Calculated properties

compound	symmetry	system	theory	remark	result
ruthenium (0001) bearing a complete H adlayer in the fcc positions	-	Ru atom (in a molecule with no bond to the surface; bonded to 10 C) of intact adsorbed Ru(EtCp)2, surface concentration Γ = 0.99 nm⁻²	PBEsol ΔSCF on r2SCAN+rVV10 geometries	not checked against measurements; a charge-transfer final state, so the main line may lie higher; less sure for a transition metal in a compound	core-level Ru 3d5/2 binding-energy shift (relative to Ru bonded to 10 C in gaseous Ru(EtCp)2, after adding the adsorbate-free surface's work function) -0.57 eV
otherwise clean InAs(110)	-	reaction H2(g) + CH3* → H* + CH4(g) (exchange with a surface group; the molecule's H atom bonds to the surface group's C atom, and the rest of the molecule stays on the surface) at a surface In atom, a neighbouring As bears H, 1.57 nm² cell	rev-vdW-DF2//r2SCAN+rVV10	not checked against measurements	activation energy from the adsorbed state 1.26 eV; apparent barrier referenced to separated reactants 1.20 eV; reverse activation energy from the adsorbed products 1.47 eV; overall activation energy, largest rise from any state to a later one, with desorption included 1.26 eV
a single Na adatom on monolayer 1T-ZrS2	-	-	transition-state theory on rev-vdW-DF2 with r2SCAN+rVV10's prefactor	the same calculation in r2SCAN+rVV10 missed its lab check on barriers	single-path hopping rate in the most favourable direction at 25 °C 2e+10 s⁻¹; single-path hopping rate in the most favourable direction at 100 °C 5.4e+10 s⁻¹
Si–Si bond cleavage in the SiGe cluster model SiH2(OH)-Si(SiH3)2GeH3 by HF2⁻ in aqueous solution	-	3 additional explicit H₂O, etchant at 1 mol L⁻¹, associative reaction path	ωB97M-V/C-PCM//B3LYP-D4	this method missed its lab check; rough, as its top isn't a saddle	effective activation Gibbs energy at 25 °C (maximum rise above the lowest preceding minimum, reactants included) 65.7 kJ mol⁻¹; per-bond log10 TST rate (rate in s⁻¹) for 1 M etchant at T = 25 °C 1.3
zinc-blende CdTe	-	sodium substitutional on cadmium next to a chlorine substitutional on tellurium, charge 0, atom: Cl with 1 Na at 2.69 Å and 3 Cd at 2.86 to 2.88 Å, part of the defect	DFT (r2SCAN)	-	Cl Bader charge q (ground state) -0.74 e
Sb-substituted CdTe (F-43m, 6.25% Sb occupancy on the Te site, 9.0×10²⁰ cm⁻³)	-	neutral dopants in a periodic supercell, lattice constants fixed at the undoped r2SCAN+rVV10 values, without SOC	HSE06 on r2SCAN geometries	this method missed its lab check	increase in the optical gap ΔE_g,opt 0.205 eV
distorted, bare (100) slab of cubic TaN	-	C atom (bonded to H, 2 C and Ru; one of 6 alike) of intact adsorbed Ru(EtCp)2, surface concentration Γ = 0.65 nm⁻²	r2SCAN on r2SCAN+rVV10 geometries	the thin slab distorts; the surface is metastable, as it has a lower form; a lower magnetic state wasn't used; partly dissociated, with a bond stretched by over 18%; a bond of the surface opens; a charge-transfer final state, so the main line may lie higher	Bader atomic charge q(C) in the core-hole final state, hole charge counted -1.26 e; screening electrons gained by the adsorbate with the core hole (Bader count, which overstates charge transfer) 0.72
O4 Si1 Zr1	I4_1/amd	yttrium substitutional on zirconium next to a lanthanum substitutional on zirconium, charge 0, spin 1, about C1 symmetry, nucleus: Y with 8 O at 2.20 to 2.62 Å, part of the defect, 6.04 Å from the atom with the most spin	PBEsol on HSE06 geometries	the defect's images may have set the spin's place; the isotropic part lacks core polarization	A_iso(⁸⁹Y) 1.87 MHz; A_dip(⁸⁹Y) (A∥ = A_iso + 2A_dip) -0.93 MHz
C1 Ta1	Fm-3m	one P atom captured by the C monovacancy, P coordinated by 6 Ta, vacancy formation energy included, P from PH3 releasing H2, removed C referenced to elemental C	PBEsol on rescaled r2SCAN geometries	not checked against measurements	solution energy E_sol excluding zero-point energy 2.02 eV; ZPE-corrected solution energy (ZPE from r2SCAN) 1.87 eV
oxygen-deficient Mg-doped rutile TiO2 (1 Ti-site Mg and 1 O vacancy in 8 f.u.)	-	most stable configuration found, (110)-oriented film coherently strained on SnO2, P1 symmetry, ideal rutile axes with a ≤ b	DFT (LDA)	not checked against measurements; for one orientation of the dopants; the film keeps a shear from its dopants' order	a-axis length 4.543 Å; cell length b 4.565 Å; lattice parameter c 3.192 Å
aqueous cleavage of the Si-O bond of Si(OH)3-OC(O)CH3 (a cluster model of deposited SiO2) by H3PO4	-	3 additional explicit H₂O, etchant at 1 mol L⁻¹, associative reaction path	PBE0-D3(BJ)/SMD//B3LYP-D4	this method missed its lab check; the change with temperature is unreliable	per-bond log10 TST rate (rate in s⁻¹) for 1 M etchant at T = 80 °C 6.0; per-bond log10 TST rate (rate in s⁻¹) for 1 M etchant at T = 160 °C 5.2
Ge(100)-(2×1):H,OH (one OH and one H per dimer, every OH on the same side of the row) after substituting F for 1.6 OH per nm²	-	removal of one surface atom as GeF2(g), 1.28 nm^2 surface supercell	r2SCAN+rVV10	not checked against measurements; an upper bound	energy required for removal at the least strongly held site found, any ligands being taken from the surface 3.53 eV
fluorinated (111) facet of bixbyite In2O3 carrying 3.4 F per square nanometre	-	reaction In(NH2)3* → In vacancy + In(NH2)3(g) at a top In atom (originally bonded to 3 O and 3 F), 1.78 nm^2 surface supercell	HSE06-D3(BJ)//r2SCAN+rVV10	not checked against measurements	energy required for desorption of the etch product 5.72 eV
reaction Zr(CH3O)(MeCp)(CH3)* → Zr(MeCp)(CH3)* + CH3O* on Al-terminated D023-ZrAl3(110)	-	-	harmonic transition-state theory on rev-vdW-DF2	this method missed its lab check on barriers	log10 of the forward rate coefficient in s⁻¹ at 200 °C 5.4; log10 of the forward rate coefficient in s⁻¹ at 300 °C 6.8; log10 of the forward rate coefficient in s⁻¹ at 400 °C 7.7; log10 k_b (s⁻¹ per site, unit coverages) at 300 °C 4.0
4L GaS (AbbA/BccB/CbbC/BaaB)	-	site letters run upward through the stack, cations lowercase and anions uppercase	rev-vdW-DF2	not checked against measurements	out-of-plane distance between the interfacial atomic planes of layers 1 and 2 from the bottom 3.109 Å; out-of-plane distance between the interfacial atomic planes of layers 2 and 3 from the bottom 3.133 Å; out-of-plane distance between the interfacial atomic planes of layers 3 and 4 from the bottom 3.107 Å
atomic Cl adsorbed on Ni/Si-terminated NiSi(111) precovered with 0.6 iPr-dad per nm²	-	1.54 nm² cell, iPr-dad: 1,4-diisopropyl-1,4-diazabutadiene	RPBE//rev-vdW-DF2	the same calculation in rev-vdW-DF2 missed its lab check on clean surfaces; the clean surface's cell may differ in width	coverage-induced change in adsorption energy from the clean surface (positive if weaker) -0.05 eV
perovskite LaLuO3	-	(111) film at 0% biaxial strain, space group Pnma, pseudocubic axes a ≤ b ≤ c	PBEsol on r2SCAN+rVV10 geometries	not checked against measurements	avg. O Born effective charge (BEC, aa component) -2.71 e; mean Born charge of oxygen in the b direction -2.71 e; average Born effective charge of O along the c axis -2.54 e
cadmium-doped InAlP2 (P-4m2) containing 3.4×10²⁰ cm⁻³ of substitutional Cd_In (3.12% of that sublattice)	-	ordered-alloy model, periodic arrangement of neutral dopant atoms, cell size and shape as in the undoped r2SCAN bulk	DFT (r2SCAN)	not checked against measurements	mean normal strain (ε_xx + ε_yy + ε_zz)/3 on freeing the cell -0.009 %; lattice strain Δc/c₀ at zero stress 0.192 %; relative linear expansion perpendicular to c expected on cell optimization -0.110 %; linear lattice strain per unit dopant concentration -0.27 Å^3; calculated lattice-strain contribution to the doping-induced band gap change -0.011 eV
O substituting for N at the Σ3 (111)[1-10] symmetric tilt grain boundary in rock-salt TiN	-	one solute atom per 0.70 nm²	DFT (PBEsol)	not checked against measurements	lowest segregation energy, referenced to a substitutional site in bulk TiN (negative values favour segregation) -0.08 eV
amorphous indium gallium oxide with an atomic In:Ga ratio of 1:1	-	Ga atom (bonded to 5 O; 3.83 Å from the defect) at an O vacancy (charge 0; the missing O was bonded to 2 In and 2 Ga; nearest metals In at 2.0 Å, Ga at 2.0 Å, Ga at 2.4 Å, In at 2.9 Å and In at 3.4 Å)	DFT (r2SCAN)	not checked against measurements; a learned potential made the glass; with the core hole its sign may differ	ΔE_B(Ga 1s, initial state) with respect to the pristine-film Ga average 0.25 eV; Ga 1s binding energy shift without final-state effects, relative to the same atom in the absence of the defect 0.01 eV
NiSi2	Fm-3m	Rh migration by the vacancy mechanism, on Ni's site, paired with a vacancy of Ni, rich limits set by the pure elements or spontaneous vacancies, ignoring other compounds	optB86b-vdW on r2SCAN geometries	the same calculation in r2SCAN missed its lab check; an upper bound; diffusion in real samples may be far faster	Q with thermal equilibrium vacancies (Ni-rich limit) 5.86 eV; Q with thermal equilibrium vacancies (Si-rich limit) 4.88 eV
a shorted capacitor of polar (Pca21) Hf0.5Zr0.5O2 (001) between Ni(111) electrodes	-	8 cation planes thick, ordered alloy, fcc Ni strained to fit the film, abrupt single-domain model, polarization counted from cubic fluorite, at the interface that the polarization points away from	r2SCAN+rVV10	not checked against measurements	film–electrode spacing, measured from the outermost cations to the first electrode plane 2.74 Å; rumpling of the electrode's first atomic plane 0.26 Å; area-normalized Bader charge of the adjacent half-electrode 2.36 e/nm²; mean magnetic moment in the electrode's first plane 0.80 μB; average atoms-in-molecules (AIM) charge q(O) of the film's outermost oxygen -1.22 e; maximum protrusion of film oxygen beyond the film's outermost cations 1.57 Å
ordered Hf0.5Zr0.5O2	Pc	tungsten substitutional on hafnium next to an aluminum substitutional on zirconium, polar orthorhombic phase, Hf and Zr in alternate (001) planes, charge +2, spin 1/2, about C1 symmetry, nucleus: O with 1 W at 1.97 Å and 2 Zr at 2.09 to 2.39 Å, 2.7 Å from the atom with the most spin	hybrid DFT (HSE06)	-	p-orbital spin population in the atom's PAW sphere 0.035 electrons
hydroxylated anatase TiO2(001), with 4.7 terminal OH per nm²	-	I atom (bonded to Ti of the surface) of reacted SiH2I2 (split into H2ISi (on O) and I (on Ti)), coverage 0.78 per nm²	PBEsol ΔSCF on r2SCAN+rVV10 geometries	not checked against measurements; the real surface's full reconstruction is left out; other products may be lower	I 3d5/2 binding energy shift relative to I bonded to Si in gas-phase SiH2I2 -2.46 eV